HSE06 run on wurtzite GaN (P63mc), Fe on Ga's site next to Li on Ga's site, charge -2, spin 5/2, about Cs symmetry, nucleus: N with 3 Ga at 1.93 to 1.94 Å and 1 Fe at 2.02 Å, 2.02 Å from the atom with the most spin finished: smallest-magnitude principal value of the ¹⁴N hyperfine tensor = 4.97 MHz, intermediate-magnitude principal value of the ¹⁴N hyperfine tensor = 5.13 MHz, largest-magnitude principal value of the ¹⁴N hyperfine tensor = 8.10 MHz, core polarisation term of the ¹⁴N isotropic HFCC = -1.22 MHz
HSE06 run on wurtzite aluminum nitride (No. 186), osmium-for-aluminum substitution, charge -1, spin 1, about C3v symmetry, nucleus: N with 4 Al at 1.86 to 1.90 Å, 4.79 Å from the atom with the most spin, mean of 6 alike finished: smallest-magnitude principal value of the ¹⁴N hyperfine tensor = 1.18 MHz, intermediate-magnitude principal value of the ¹⁴N hyperfine tensor = 1.20 MHz, largest-magnitude principal value of the ¹⁴N hyperfine tensor = 1.79 MHz, core polarisation term of the ¹⁴N isotropic HFCC = -0.12 MHz
HSE06 run on h-boron nitride (No. 194), boron vacancy defect, at the measured lattice, charge 0, spin 1/2, about C2v symmetry, nucleus: N with 3 B at 1.45 to 1.46 Å, 4.42 Å from the atom with the most spin, mean of 2 alike (remark: may be spin-contaminated) finished: smallest-magnitude principal value of the ¹⁴N hyperfine tensor = -9.13 MHz, intermediate-magnitude principal value of the ¹⁴N hyperfine tensor = -9.21 MHz, largest-magnitude principal value of the ¹⁴N hyperfine tensor = -16.6 MHz, core polarisation term of the ¹⁴N isotropic HFCC = 2.19 MHz